Computed values

## tetragonal α-cristobalite SiO2(101) with single silanols (4.9 per square nanometre) and 2.5 added HCl per square nanometre, one impact of a neutral 50 eV Ar atom, incident along the normal, aimed at a point 0.1 Å from the highest Si atom, on a line that passes 1.16 Å from H 0.5 Å above the top and 0.81 Å from O 0.1 Å below the top, slab at 0 K
r2SCAN molecular dynamics results
remark: the slab is thin for this impact; one trajectory, not a mean
kinetic energy of the atoms that stay (at the run's end, after 327 fs): 7.08 eV
gain in potential energy (at the run's end, after 327 fs): 16.57 eV
energy carried off by the damping that stands for the surrounding solid (at the run's end, after 327 fs): 24.52 eV